{"formula": "a-InGaZnO4 (low density, 5.24 g/cc)", "case": "O atom (bonded to 2 In and 1 Ga; 2.82 Å from the defect) at an O vacancy (charge 0; the missing O was bonded to 2 Ga and 2 Zn; nearest metals Ga at 1.5 Å, Ga at 1.6 Å, Zn at 2.5 Å, Zn at 3.3 Å and Zn at 3.6 Å)", "xc": "LAK on r2SCAN geometries", "remark": "such values missed their lab check; a learned potential made the glass", "quadrupole coupling C_Q of ¹⁷O [MHz]": 4.24}